Calculated properties

## monoclinic Mg$_2$TaN$_3$ in C2/c, no. 15, substitutional phosphorus impurity at the nitrogen site (next to 3 Mg and 2 Ta), substituted fraction x = 1/24
HLE16 results
calculated largest energy gap near the Fermi level: 1.552 eV
calculated energy separation between the highest filled and lowest empty states: 1.552 eV

## Tl3AsSe2S in Cm
r2SCAN results
ρ$_{calc}$: 7.089 g/cm³
mean nearest-neighbor separation: 2.647 Å
a-axis length: 7.540 Å
b-axis length: 9.904 Å
lattice constant c: 6.245 Å
conventional unit-cell parameter β: 118.1 deg